Calculated properties

DFT-HSE06 run on Ga2B2P3Sb (No. 156) finished: DOS within ~0.4 eV of EF = 0.157 states/eV per atom
DFT-PBEsol run on Ca2Eu2As2O (No. 35), 2 + 2 superlattice finished: DOS within ~0.4 eV of EF = 1.444 states/eV per atom, electron spin polarization in an energy window around EF = 97.93 %, highest spin moment of any atom = 6.773 Bohr magnetons
SCAN+rVV10 run on ordered Ta2.5Nb2.5Ru (No. 10), 1 + 1 superlattice finished: DOS within ~0.4 eV of EF = 0.712 states/eV per atom
DFT-PBEsol run on W4RuRhAg2 (P4/mmm), 1 + 1 superlattice finished: DOS within ~0.4 eV of EF = 0.773 states/eV per atom
MS0 run on D022 niobium trialuminide finished: DOS within ~0.4 eV of EF = 0.159 states/eV per atom
HSE12+SOC run on Ba2AgIrS4 (No. 38), 2 + 2 superlattice finished: DOS within ~0.4 eV of EF = 0.195 states/eV per atom
DFT-r2SCAN run on VFe2Ni2 (No. 12) (remark: not the ground state; doubtful) finished: DOS within ~0.4 eV of EF = 0.844 states/eV per atom, electron spin polarization in an energy window around EF = -34.58 %, highest spin moment of any atom = 2.675 Bohr magnetons
DFT-HSE06 run on Hg4SrBi2 (No. 166) finished: DOS within ~0.4 eV of EF = 0.286 states/eV per atom
DFT-r2SCAN run on Hf3SnN (Cmcm) finished: DOS within ~0.4 eV of EF = 0.455 states/eV per atom
DFT-HSE06 run on Sc2IrCo (No. 225) finished: DOS within ~0.4 eV of EF = 0.361 states/eV per atom, electron spin polarization in an energy window around EF = -13.34 %, highest spin moment of any atom = 1.597 Bohr magnetons
DFT-PBEsol run on In2Ga2PN2Sb (P-4), 2 + 2 superlattice finished: DOS within ~0.4 eV of EF = 0.211 states/eV per atom
DFT (LDA) run on ordered Y3Hf0.5Ti0.5O (No. 123), 1 + 1 superlattice finished: DOS within ~0.4 eV of EF = 1.160 states/eV per atom
DFT-PBEsol run on Co2Ni3Pt3Al4 (No. 7), 2 + 2 superlattice finished: DOS within ~0.4 eV of EF = 0.736 states/eV per atom, electron spin polarization in an energy window around EF = -25.32 %, highest spin moment of any atom = 1.154 Bohr magnetons
optB86b-vdW run on ordered NbCoSi0.5Ge0.5 (No. 11), 2 + 2 superlattice finished: DOS within ~0.4 eV of EF = 0.590 states/eV per atom
WC run on VNiGe (No. 187) finished: DOS within ~0.4 eV of EF = 1.060 states/eV per atom
r2SCAN-L run on CaHfSb2 (No. 166) finished: DOS within ~0.4 eV of EF = 0.208 states/eV per atom